Simulation summary

| Formula | Symmetry | Method | Result |
|---|---|---|---|
| BaSr$_{4}$Zn | No. 123 | PBEsol | volume 44.3 Å³ per atom |
| Mg$_{2}$AgGaSe$_{2}$S$_{2}$ | No. 42 | TASK | onset of strong absorption (10 per μm) 3.957 eV; reflectance at 589 nm 13.54 %; refractive index at 589 nm 2.164; extinction coefficient at 589 nm 0.000; refractive index at 193 nm 2.324; extinction coefficient at 193 nm 0.865 |